Simulation summary

We ran MS-PBEl on YLuSc2In2O (Cmcm) (remark: doubtful: it includes the strain energy of another functional's geometry) and found that its E$_{mix}$ (ref. Y$_{2}$Sc$_{2}$In$_{2}$O and Lu$_{2}$Sc$_{2}$In$_{2}$O, both I4/mmm) is 2.149 meV atom⁻¹.